Simulation summary

trigonal Cd5MgSTe5 [P3m1, trigonal], neutral Cd vacancy (site 2 of 5), 36-atom cell
functional: EV93
remark: doubtful: the moment doesn't fit the electron count, so bands are partly filled on this k-mesh
net spin magnetisation per cell: 1.094 μ_B
maximum spin magnetic moment on a single atom: 0.175 μ_B

CuSr, (11-20) slab, about 8 Å thick, with Au for the outermost Cu
functional: DFT-PBEsol
DOS within ~0.2 eV of EF: 0.545 states/eV per atom

hexagonal ZnRbP [P63/mmc, hexagonal], (11-20) slab, 6.1 Å film
functional: DFT-HSE06
E_vac − E_VBM: 4.06 eV

A15 IrNb3, Ir-site Sn, 1 in 8
functional: DFT-r2SCAN
DOS within ~0.4 eV of EF: 0.751 states/eV per atom